Simulation summary

crystal, space group, system, theory, result
Ru7Ta2Ti3, No. 156, -, PET-OMat-S (machine-learned potential), bulk modulus B 220 GPa
rock-salt niobium carbide, -, "P substitutional on C (PC), 1 in 27", r²SCAN, unit cell dimension a 4.507 Å; ⟨d⟩ from the doped site to its 6 NNs 2.424 Å; relative variation of the volume per atom 1.684 %